First-principles data

We ran DFT (PBEsol) on MnSe (manganese selenide) (P6_3/mmc) and found that its magnetic moment is 0.00 μB/atom. When Zr5Ge3 (zirconium germanide) (P6_3/mcm) (ε_[0001] = +2%, uniaxial) is calculated with DFT (PBEsol) (remark: doubtful), the energy relative to the unstrained cell is 5.212 meV/atom. We ran r2SCAN meta-GGA on C15 CaPd2 (Fd-3m) (pressurized to 8 GPa) and found that its volume is 17.7 Å³/atom. When BaPtCd intermetallic (P-6m2) is calculated with DFT (PBEsol), the density is 8.850 g/cm³, the mean distance to the nearest neighbour is 2.963 Å, the lattice constant a is 4.682 Å and the mean distance from the Cd site to its 3 nearest neighbours is 2.703 Å. We ran PBE+D3(BJ) on ScB2As3 (P-6m2) and found that its density is 4.947 g/cm³, its mean distance to the nearest neighbour is 2.228 Å, its lattice constant a is 3.438 Å, its lattice constant c is 19.11 Å and its mean distance from the Sc site to its first shell of neighbours is 2.726 Å. We ran mBJ on SrFe2HfO6 (R3) (+1% biaxial strain in the (0001) plane) and found that its largest spin moment on one atom is 4.033 μB. We ran DFT (PBEsol) on α-cristobalite-like carbon dioxide and found that its energy relative to the C2 structure is 12.76 meV/atom. We ran MACE-MPA-0 (machine-learned potential) on MgCuAl4O8 (F-43m) (-1% uniaxial strain along [001]) and found that its volume is 9.7 Å³/atom. When BN (boron nitride) (F-43m) is calculated with r2SCAN+rVV10 (remark: doubtful: it includes the strain energy of another functional's geometry), the energy relative to the P63/mmc structure is 21.78 meV/atom. When CdSnO3 (cadmium metastannate) (C2/m) (same cell size and shape as ZnSnO3) is calculated with DFT (PBEsol), the mean distance to the nearest neighbour is 2.032 Å and the mean distance from the Cd site to its 4 nearest neighbours is 2.144 Å. We ran PBE+D3(BJ) on Zn4S3Se (P3m1) and found that its electron effective mass is 0.17 m_e. We ran DFT-LDA on Ge3SSe2 (P-3m1) (remark: without LO-TO splitting) and found that its highest zone-center phonon is 231 cm-1. When alpha-MoSi2 (I4/mmm) (+2.4% uniaxial strain along [001], other dimensions held) is calculated with DFT (PBE), the mean distance to the nearest neighbour is 2.632 Å, the shortest distance from Mo to its first shell of neighbours is 2.632 Å and the longest distance from Mo to its first shell of neighbours is 2.707 Å. We ran PET-OMat-S+D3(BJ) (machine-learned potential) on HgCdC2O6 (R-3) (+3% biaxial strain in the (0001) plane) and found that its volume is 12.4 Å³/atom. When SnSiC2 (P-4m2) is calculated with GW (G0W0 from PBE), the computed smallest direct gap is 2.691 eV. When Ti2SnO6 (titanium tin oxide) (C2) is calculated with DFT (PBEsol), the mean distance from the Ti site to its 4 nearest neighbours is 1.806 Å. We ran PBE0 on CuBiO2 (copper bismuth oxide) (P3m1) and found that its computed band gap is 2.82 eV. We ran DFT-LDA on Cu3Au-type TiZn3 and found that its bulk modulus is 128 GPa. We ran PET-OMat-S (machine-learned potential) on Cs2LiTiF6 (cesium lithium titanium fluoride) (Fm-3m) (pressurized to 3 GPa) and found that its volume is 15.5 Å³/atom. When Mg3Zn2O5 (magnesium zinc oxide) (R-3m) (strained +3.38% in shear between [1-100] and [11-20]) is calculated with rigid-ion Morse (force field), the energy relative to the unstrained cell is 3.539 meV/atom and the shear stress is 3.595 GPa. We ran DFT (PBEsol) on Ta3Al5 intermetallic (P4/mmm) and found that its density of states within about 0.2 eV of the Fermi level is 0.450 states/eV per atom. When HfTiNbN3 (hafnium titanium niobium nitride) (P3m1) (biaxial ε∥ = -0.8%, (0001) plane) is calculated with DFT (PBEsol), the computed band gap is 0.00 eV. We ran DFT (PBE) on cubic cobalt(II,III) oxide (biaxial ε∥ = +3%, (001) plane) (remark: doubtful) and found that its energy relative to the unstrained cell is 6.876 meV/atom and its mean in-plane stress, positive in tension is 4.543 GPa. We ran MACE-MPA-0 (machine-learned potential) on CdMg3SeTe3 (Pmm2) and found that its formation energy is -0.86 eV/atom. When GeSc4Te7 (P-3m1) is calculated with PBE0, the computed band gap is 1.88 eV. We ran SevenNet-0 (machine-learned potential) on Sr6SnPbO2 (strontium tin lead oxide) (Fm-3m) and found that its shear modulus (Hill average) is 20.19 GPa, its Young's modulus (Hill average) is 52.42 GPa, its elastic constant C11 is 65.67 GPa, its elastic constant C12 is 32.08 GPa, its elastic constant C44 is 22.84 GPa and its Poisson's ratio (Hill average) is 0.298. When TiO2 (P3121) (+1% uniaxial strain along [0001]) is calculated with DFT (PBE), the energy relative to the unstrained cell is 0.268 meV/atom and the uniaxial stress, positive in tension is 0.462 GPa. When NiSi2 (nickel disilicide) (Fm-3m) (ε_[001] = -2.4%, uniaxial) is calculated with RPBE, the density of states within about 0.2 eV of the Fermi level is 0.305 states/eV per atom, the mean Fermi velocity is 6.760 10⁵ m/s, the energy relative to the unstrained cell is 1.820 meV/atom and the uniaxial stress, positive in tension is -1.565 GPa. When Ni4TiPbO8 (nickel titanium lead oxide) (F-43m) is calculated with RPBE (remark: not the ground state), the largest spin moment on one atom is 1.512 μB. We ran DFT (PBEsol) on PtPd2NiSi2 (platinum palladium nickel silicide) (P-4m2) (biaxial ε∥ = -1.5%, (100) plane) and found that its volume is 14.3 Å³/atom. When tetragonal CsAuI3 (I4/mmm) (+2.4% biaxial strain in the (100) plane) is calculated with HSE06@PBE, the computed band gap is 1.17 eV. When unstrained CsAuI3 (I4/mmm) is measured, the band gap is 1.31 eV. When In2NAs (P-4m2) is calculated with DFT (PBEsol), the bulk modulus is 83 GPa.